DFT results

Compound  Symmetry  Case  Theory  Spin polarisation near the Fermi level [%]  Uniaxial stress, positive in tension [GPa]
Tl2VF6  Fm-3m, #225  +1.6% strain along [111], no Poisson relaxation  DFT-r2SCAN  100  0.432